Calculated properties

crystal; space group; system; method; remark; ¹⁴N A-tensor eigenvalue of smallest magnitude [MHz]; principal component of A(¹⁴N) with the second-largest magnitude [MHz]; ¹⁴N hyperfine A-tensor eigenvalue with the largest absolute value [MHz]; core contribution to A_iso(¹⁴N) [MHz]
wurtzite GaN; P63mc; Sn on Ga's site next to a vacancy of Ga, charge -1, spin 1/2, about C1 symmetry, nucleus: N with 4 Ga at 1.94 to 1.96 Å, 2.97 Å from the atom with the most spin, the higher in isotropic coupling's size of 2 such; DFT-HSE06; -; 3.05; 3.05; 9.26; -1.94
beta-silicon nitride; -; point defect N_Si, charge -2, spin 1/2, about C1 symmetry, nucleus: N with 1 N at 1.42 Å and 2 Si at 1.75 to 1.78 Å, 1.42 Å from the atom with the most spin; DFT-HSE06; -; -5.45; -6.43; 16.7; -6.83
wurtzite aluminum nitride; -; point defect N_Al, charge -1, spin 1/2, about Cs symmetry, nucleus: N with 2 N at 1.45 Å, part of the defect and with the most spin; DFT-HSE06; -; 16.9; 17.7; 130; -36.9
sinoite (disilicon dinitride oxide); -; point defect H_i, charge 0, spin 1/2, about Cs symmetry, nucleus: N with 3 Si at 1.72 to 1.73 Å, 2.55 Å from the atom with the most spin, mean of 2 alike; DFT-HSE06; this charge is never the stable one; 4.04; 4.05; 9.74; -1.62